Calculated properties

* In3AlGa4As6Sb2 (Cm, #8): PBEsol energy of mixing from Ga2Al2As3Sb and Ga2In2As3Sb in the Cmm2 structure 5.232 meV/atom